First-principles data

Task: estimate the G0W0 from r2SCAN result for CaVO₂ [R3̄m] (start: r²SCAN).
Answer: G₀W₀(r²SCAN) bandgap 2.87 eV, minimum spin-conserving direct band gap (r2SCAN+G0W0) 2.91 eV, spin splitting of the conduction band edge (r2SCAN+G0W0) 0.00 eV and valence band edge spin splitting (G0W0 on r2SCAN) 0.00 eV

Task: estimate the G0W0 from r2SCAN result for Ca2LaRuO6 [Pc] (start: r²SCAN).
Answer: G₀W₀(r²SCAN) bandgap 2.65 eV, minimum spin-conserving direct band gap (r2SCAN+G0W0) 2.67 eV, spin splitting of the conduction band edge (r2SCAN+G0W0) 0.00 eV and valence band edge spin splitting (G0W0 on r2SCAN) 0.00 eV

Q: What does G0W0 from r2SCAN give for MgCo₂Mn₂O₈ [Imm2] (start: r²SCAN)?
A: The G₀W₀(r²SCAN) bandgap is 2.16 eV, the minimum spin-conserving direct band gap (r2SCAN+G0W0) is 2.27 eV, the spin splitting of the conduction band edge (r2SCAN+G0W0) is 0.00 eV and the valence band edge spin splitting (G0W0 on r2SCAN) is 0.00 eV.

Task: estimate the G0W0 from r2SCAN result for inverse trirutile Cr₂WO₆ [P4₂/mnm] (start: r²SCAN).
Answer: G₀W₀(r²SCAN) bandgap 2.03 eV, minimum spin-conserving direct band gap (r2SCAN+G0W0) 2.24 eV, spin splitting of the conduction band edge (r2SCAN+G0W0) 0.00 eV and valence band edge spin splitting (G0W0 on r2SCAN) 0.00 eV

Q: What does G0W0 from r2SCAN give for ferberite (FeWO₄) [P2/c] (start: r²SCAN)?
A: The G₀W₀(r²SCAN) bandgap is 1.15 eV, the minimum spin-conserving direct band gap (r2SCAN+G0W0) is 1.17 eV, the spin splitting of the conduction band edge (r2SCAN+G0W0) is 0.00 eV and the valence band edge spin splitting (G0W0 on r2SCAN) is 0.00 eV.

Q: What does G0W0 from r2SCAN give for KMg₂FeAlSi₃O₁₂ [P1] (start: r²SCAN)?
A: The G₀W₀(r²SCAN) bandgap is 4.06 eV, the minimum spin-conserving direct band gap (r2SCAN+G0W0) is 4.24 eV, the spin splitting of the conduction band edge (r2SCAN+G0W0) is 0.17 eV and the valence band edge spin splitting (G0W0 on r2SCAN) is 0.20 eV.

Task: estimate the G0W0 from r2SCAN result for BaCrTeO₆ [C2] (start: r²SCAN).
Answer: G₀W₀(r²SCAN) bandgap 2.41 eV, minimum spin-conserving direct band gap (r2SCAN+G0W0) 2.41 eV, spin splitting of the conduction band edge (r2SCAN+G0W0) 0.00 eV and valence band edge spin splitting (G0W0 on r2SCAN) 0.00 eV

Task: estimate the G0W0 from r2SCAN result for CuMnVO₄ [Cmcm] (start: r²SCAN).
Answer: G₀W₀(r²SCAN) bandgap 1.90 eV, minimum spin-conserving direct band gap (r2SCAN+G0W0) 2.00 eV, spin splitting of the conduction band edge (r2SCAN+G0W0) 0.00 eV and valence band edge spin splitting (G0W0 on r2SCAN) 0.00 eV

Task: estimate the G0W0 from r2SCAN result for CrVO3 [R3c] (start: r²SCAN).
Answer: G₀W₀(r²SCAN) bandgap 1.48 eV, minimum spin-conserving direct band gap (r2SCAN+G0W0) 1.50 eV, spin splitting of the conduction band edge (r2SCAN+G0W0) 0.00 eV and valence band edge spin splitting (G0W0 on r2SCAN) 0.00 eV